DFT results

According to HISS, an O-vacancy–Cl complex near the interface of HfO2 on SiO2 on Si(001) (a-SiO2 region, 0.1 Å from interface 1 (top face of Si(001) facing SiO2)) (remark: one site in one model; one charge is only metastable; the passivant doesn't stay bonded at the defect; its depth differs with its charge; the same calculation in HSE06 missed its lab check) has a +1/-1 CTL with respect to the VBM of Si of -0.41 eV.

At the TASK level, S on Si's site with added H near the interface of SiO2 on Si(001) (4.0 Å into the Si from interface 1) (remark: one site in one model; the same calculation in HSE06 missed its lab check) shows a +1/0 CTL with respect to the VBM of Si of 0.94 eV.